First-principles data

Ga4BP4Sb (space group R3m, rhombohedral), at 3 gigapascals; hybrid DFT (HSE06); calculated Eg: 0.00 eV
MgHgZnSe3 (space group P3m1, trigonal), under biaxial strain of -1% in the (11-20) plane; Hartree-Fock; strain energy per atom: 1.734 meV atom⁻¹; mean in-plane stress (negative in compression): -0.975 GPa
ZrRuIrIn (space group I-4m2); DFT (r2SCAN); mass density: 12.28 g/cm^3; mean NN distance: 2.799 Å; average distance from In to its 8 nearest neighbors: 2.799 Å
ordered Sn0.375Ge0.25Si0.375 (space group P3m1, trigonal); DFT (PBEsol); calculated Eg: 0.00 eV
YIn2AlN4 (space group Cmmm, orthorhombic); SevenNet-0 (machine-learned potential); bulk elastic modulus: 189 GPa
Li2SOH2 (space group Pmn21); PBE0; highest Gamma-point phonon wavenumber of the calculated cell: 3784 1/cm; E_mix (ref. LiOH and LiSH, both Ama2): 30.88 meV atom⁻¹
BaIn5 (space group P6/mmm, hexagonal); OFR2; near-Fermi-level density of states (DOS, window half-width ≈ 0.2 eV): 0.503 states/eV per atom
zinc blende beryllium monoxide, +3% equibiaxial strain in (001), other strain components zero; DFT (PBEsol) (remark: without LO-TO splitting); highest optical phonon frequency at Γ: 652 1/cm [lab value: unstrained BeO (bromellite, P63mc): highest zone-centre phonon 1097 cm⁻¹ (Raman)]